When Cs2BaTe2 (Ibam) is calculated with rMS-RPBEl (remark: doubtful: it includes the strain energy of another functional's geometry), the E_form is -1.33 eV per atom.